Computed values

reaction of HF with Ge(OH)F₂–OGe(OH)₃ (model compound for GeO₂) that cleaves the Ge–O linkage in aqueous solution, 1 M etchant, 3 more waters treated explicitly, associative channel by ωB97M-V/C-PCM//B3LYP-D4 (remark: this method missed its lab check) → Gibbs energy of the fifth transition state relative to the separated reactants (Ge-O breaks, 25 °C) 20.2 kJ/mol, Gibbs energy of the product complex relative to the separated reactants (25 °C) 4.2 kJ/mol
gas-phase reaction WCl5 + H2 → WHCl4 + HCl by PBE0-D3(BJ) (remark: not checked against measurements; spin-orbit coupling is treated only roughly) → reaction enthalpy at 298 K 77.6 kJ/mol, reaction entropy at 298 K and 1 bar 45 J/(mol K)
gaseous Ti(NH2)(NMe2), name: amido(dimethylamido)titanium by B2GP-PLYP-D3(BJ)//ωB97X-D3(BJ) (remark: not checked against measurements; a structure keeps a stray imaginary mode) → vertical ionization energy 6.03 eV, adiabatic ionization energy 5.96 eV, vertical electron affinity 0.13 eV
0.5 ML O(3-fold hollow)/Mo(110)-(2×1) by RPBE on r2SCAN+rVV10 geometries → work function 4.90 eV